Calculated properties

Crystal  Space group  Case  Theory  Remark  Result
D019 Fe3Sn  P63/mmc  dilute Al solute  r2SCAN  it replaces Sn; with a chemical potential of 0.0 eV for the replaced atom  heat of solution ΔH_sol from the pure element -0.62 eV
ε-HfH2  -  Zn as a dilute alloying solute  r2SCAN  it replaces Hf; with a chemical potential of -0.38 eV for the replaced atom  heat of solution ΔH_sol from the pure element 2.83 eV
monoclinic intermetallic Ni3Sn4  No. 12  Ge as a dilute alloying solute  r2SCAN  it replaces Sn; with a chemical potential of 0.0 eV for the replaced atom  heat of solution ΔH_sol from the pure element 0.18 eV
tetragonal intermetallic Nb5GaSn2  No. 140  Mn as a dilute alloying solute  r2SCAN  it replaces Nb; with a chemical potential of -0.39 eV for the replaced atom  heat of solution ΔH_sol from the pure element 0.14 eV
tetragonal intermetallic CaNi4Sn2  No. 140  Si as a dilute alloying solute  r2SCAN  it replaces Sn; with a chemical potential of -0.72 eV for the replaced atom  heat of solution ΔH_sol from the pure element -1.23 eV
MnP-type PtSi  -  Sn as a dilute alloying solute  r2SCAN  it replaces Si; with a chemical potential of -0.44 eV for the replaced atom  heat of solution ΔH_sol from the pure element 0.41 eV
hexagonal niobium sulfide (NbS)  No. 187  Si as a dilute alloying solute  r2SCAN  it replaces S; with a chemical potential of -2.21 eV for the replaced atom  heat of solution ΔH_sol from the pure element -1.52 eV
orthorhombic lutetium platinum silicide (LuPt2Si)  No. 62  Fe as a dilute alloying solute  r2SCAN  it replaces Si; with a chemical potential of -1.17 eV for the replaced atom  heat of solution ΔH_sol from the pure element 0.72 eV
WFe2  P63/mmc  dilute Al solute  r2SCAN  it replaces Fe; with a chemical potential of 0.0 eV for the replaced atom  heat of solution ΔH_sol from the pure element -0.95 eV
hexagonal calcium zinc germanide (CaZnGe)  No. 194  Te as a dilute alloying solute  r2SCAN  it replaces Ge; with a chemical potential of -1.14 eV for the replaced atom  heat of solution ΔH_sol from the pure element -0.96 eV
V2B3  Cmcm  dilute Ba solute on V's site  r2SCAN  with a chemical potential of -1.53 eV for the replaced atom  heat of solution ΔH_sol from the pure element 10.37 eV
C38-type AlMnGe  -  dilute B atom occupying a Ge lattice site  r2SCAN  with a chemical potential of 0.0 eV for the replaced atom  heat of solution ΔH_sol from the pure element 0.97 eV
orthorhombic hafnium aluminum nitride (Hf3AlN)  No. 63  dilute O atom occupying a N lattice site  r2SCAN  with a chemical potential of -4.19 eV for the replaced atom  heat of solution ΔH_sol from the pure element -5.51 eV
Mo2C  P-31m  dilute Ta solute on Mo's site  r2SCAN  with a chemical potential of -0.02 eV for the replaced atom  heat of solution ΔH_sol from the pure element -0.96 eV
graphite (C)  No. 194  Rh as a dilute alloying solute  r²SCAN+rVV10  it replaces C  heat of solution ΔH_sol from the pure element 5.05 eV; ΔH_soln (at solute saturation) 5.05 eV; solute-induced volume change 5.3 Å³ per solute atom; vacancy–solute binding energy at the most strongly binding neighbor site 6.54 eV
cubic yttrium boride (YB6)  No. 221  dilute Ti atom occupying an Y lattice site  r2SCAN  with a chemical potential of -3.23 eV for the replaced atom  heat of solution ΔH_sol from the pure element -0.33 eV
NiBi  Cmcm  dilute Mn solute  r2SCAN  it replaces Ni; with a chemical potential of 0.0 eV for the replaced atom  heat of solution ΔH_sol from the pure element 0.02 eV
L12 AgPt3  No. 221  Mn as a dilute alloying solute  r2SCAN  it replaces Ag; with a chemical potential of -0.16 eV for the replaced atom  heat of solution ΔH_sol from the pure element -2.21 eV
orthorhombic nickel palladium telluride (NiPd2Te2)  No. 72  Mn as a dilute alloying solute  r2SCAN  it replaces Pd; with a chemical potential of -0.42 eV for the replaced atom  heat of solution ΔH_sol from the pure element -0.41 eV
tetragonal WSi2  I4/mmm  dilute Ge solute  r2SCAN  it replaces Si; with a chemical potential of -0.46 eV for the replaced atom  heat of solution ΔH_sol from the pure element 0.35 eV
Heusler FeCo2Ge  -  In as a dilute alloying solute  r2SCAN  it replaces Ge; with a chemical potential of -0.39 eV for the replaced atom  heat of solution ΔH_sol from the pure element 0.48 eV
cubic perovskite SrNbO3  Pm-3m  dilute Si solute  r2SCAN  it replaces Nb; with a chemical potential of -0.12 eV for the replaced atom  heat of solution ΔH_sol from the pure element 0.89 eV
Co2Si-type Ni2Ge  -  Ga as a dilute alloying solute  r2SCAN  it replaces Ge; with a chemical potential of -0.4 eV for the replaced atom  heat of solution ΔH_sol from the pure element -0.73 eV
cubic intermetallic Sr3Ir4Ga4  No. 217  Nb as a dilute alloying solute  r2SCAN  it replaces Ga; with a chemical potential of -1.1 eV for the replaced atom  heat of solution ΔH_sol from the pure element 0.30 eV